InGaAlP3 in P3m1, trigonal by GFN1-xTB (tight binding) -> C44 28.72 GPa
AlGaAs2 in P4/mmm by SevenNet-l3i5 (machine-learned potential) -> C44 19.21 GPa, Poisson's ratio νH in the Hill approximation 0.346
fluorite-type Al2Pt in Fm-3m, cubic by PBEsol -> C44 46.12 GPa, Poisson's ratio νH in the Hill approximation 0.365, longitudinal sound velocity vl (polycrystalline) 4.905 km s⁻¹, S-wave velocity of the polycrystalline material 2.263 km s⁻¹, elastic Debye temperature θD 294.4 K
CdZnSi2O6 in R3, rhombohedral by SevenNet-l3i5 (machine-learned potential) -> C44 29.26 GPa, Poisson's ratio νH in the Hill approximation 0.289, longitudinal sound velocity vl (polycrystalline) 6.130 km s⁻¹, S-wave velocity of the polycrystalline material 3.337 km s⁻¹, elastic Debye temperature θD 504.4 K